BaO$_6$OsPb [P312, #149] was studied in r2SCAN shifted to the HSE06 gap, where its RI at 589 nm equals 0.96.
CrO$_5$Se [P$\bar{1}$, #2] was studied in r2SCAN shifted to the HSE06 gap, where its RI at 589 nm equals 1.54.
Within r2SCAN shifted to the HSE06 gap, SrFePtO6 [P312] is found to have an ordinary refractive index at 589 nm of 2.49 and a refractive index at 589 nm for light polarized along c of 2.58.
Within r2SCAN+rVV10 shifted to the HSE06 gap, C$_{16}$H$_{15}$ [P$\bar{1}$, #2] is found to have a RI at 589 nm of 1.60.
CaLaCr2O6 [Pmn21] was studied in r2SCAN+U shifted to the HSE06 gap, where its RI at 589 nm equals 1.72.
Within r2SCAN+rVV10 shifted to the HSE06 gap, BrCl$_6$CuFr$_2$ [I4/mmm, #139] is found to have a RI at 589 nm of 1.38.
BaCl$_8$IrLi$_2$ [P$\bar{1}$, #2] was studied in r2SCAN+rVV10 shifted to the HSE06 gap, where its RI at 589 nm equals 1.57 and its direct optical absorption coefficient α at λ = 589 nm equals 8.7 per μm.
Within r2SCAN+U shifted to the HSE06 gap, Ca$_2$MoO$_6$Ti [P$\bar{1}$, #2] is found to have a RI at 589 nm of 2.04.
Within r2SCAN shifted to the HSE06 gap, Ba$_5$F$_2$N$_4$Ta [Amm2, #38] is found to have an index of refraction along a at a wavelength of 589 nm of 2.28, an index of refraction for b-polarized light (589 nm) of 2.32 and a refractive index at 589 nm for light polarized along c of 1.92.
Within r2SCAN+rVV10 shifted to the HSE06 gap, RaTe2 [C2/c] is found to have a RI at 589 nm of 2.20.
Li$_2$O$_4$Rb$_2$Rh [C2/m, #12] was studied in r2SCAN shifted to the HSE06 gap, where its RI at 589 nm equals 1.95.
monoclinic Cl4OOsRb [C2/m, #12] was studied in r2SCAN+rVV10 shifted to the HSE06 gap, where its RI at 589 nm equals 3.38.
H$_2$I$_5$Mn [P1, #1] was studied in r2SCAN+U+rVV10 shifted to the HSE06 gap, where its RI at 589 nm equals 1.93.
Ba$_2$Te$_3$ [P$\bar{1}$, #2] was studied in r2SCAN+rVV10 shifted to the HSE06 gap, where its RI at 589 nm equals 4.04.
FeKS$_3$V [P2$_1$/m, #11] was studied in r2SCAN shifted to the HSE06 gap, where its refractive index at 589 nm for light polarized almost perpendicular to the bc plane equals 2.35, its index of refraction for b-polarized light (589 nm) equals 3.27 and its n (λ = 589 nm, E at 4° to c) equals 3.95.
AgCl$_4$Se [C2/c, #15] was studied in r2SCAN+rVV10 shifted to the HSE06 gap, where its RI at 589 nm equals 1.69.
Within r2SCAN shifted to the HSE06 gap, BaIrO$_5$Sr$_2$ [Immm, #71] is found to have a RI at 589 nm of 1.47.
AgGa$_4$S$_7$ [Pmn2$_1$, #31] was studied in r2SCAN+rVV10 shifted to the HSE06 gap, where its RI at 589 nm equals 1.84.
Li3Ce2PuS6 [C2/m] was studied in r2SCAN shifted to the HSE06 gap, where its RI at 589 nm (close to the ab-plane normal) equals 2.19, its refractive index at 589 nm in a direction 4° from the a axis equals 2.36 and its index of refraction for b-polarized light (589 nm) equals 2.41.
AgKO$_4$P [Pna2$_1$, #33] was studied in r2SCAN shifted to the HSE06 gap, where its RI at 589 nm equals 1.94.
O$_{21}$P$_6$RuTa$_2$ [P2$_1$/c, #14] was studied in r2SCAN shifted to the HSE06 gap, where its RI at 589 nm equals 0.94.
CeInS$_5$Sr$_2$ [Cmc2$_1$, #36] was studied in r2SCAN+rVV10 shifted to the HSE06 gap, where its index of refraction along a at a wavelength of 589 nm equals 2.25, its index of refraction for b-polarized light (589 nm) equals 2.24 and its refractive index at 589 nm for light polarized along c equals 2.26.
Within r2SCAN+rVV10 shifted to the HSE06 gap, C$_{26}$H$_6$F$_4$N$_4$S$_4$ [P$\bar{1}$, #2] is found to have a RI at 589 nm of 1.24.
Cs2PdI2Cl4 [I4/mmm] was studied in r2SCAN+rVV10 shifted to the HSE06 gap, where its RI at 589 nm equals 2.46.
Within r2SCAN shifted to the HSE06 gap, Na$_3$S$_6$V$_2$Zr [C2/m, #12] is found to have a refractive index at 589 nm in a direction 29° from the a axis of 2.38, a RI at 589 nm (close to the ab-plane normal) of 2.48 and a real part of the refractive index at 589 nm with the electric field 30° off the b axis of 3.03.
Co$_2$Na$_3$O$_6$Pd [C2, #5] was studied in r2SCAN+U shifted to the HSE06 gap, where its refractive index n for 589 nm light polarised normal to (001) equals 2.23, its refractive index at 589 nm in a direction 4° from the a axis equals 2.70 and its RI (λ = 589 nm, close to the ac-plane normal) equals 2.70.
Within r2SCAN+U shifted to the HSE06 gap, RbUReO6 [Imm2] is found to have a RI at 589 nm of 1.57.
Within r2SCAN shifted to the HSE06 gap, Ce$_3$Li$_3$PaS$_8$ [R$\bar{3}$m, #166] is found to have an ordinary refractive index at 589 nm of 2.18 and a refractive index at 589 nm for light polarized along c of 2.22.
Within r2SCAN+rVV10 shifted to the HSE06 gap, ordered ZrI$_{1.5}$Cl$_{1.5}$ [Amm2, #38] is found to have a RI at 589 nm of 1.66.
Within r2SCAN+rVV10 shifted to the HSE06 gap, ClCoS [Pmmn, #59] is found to have a RI at 589 nm of 3.12.
H$_4$LiNa$_2$Rh [Cmcm, #63] was studied in r2SCAN shifted to the HSE06 gap, where its RI at 589 nm equals 1.92.
GdO$_4$V$_2$ [C2, #5] was studied in r2SCAN+U shifted to the HSE06 gap, where its RI at 589 nm equals 1.29.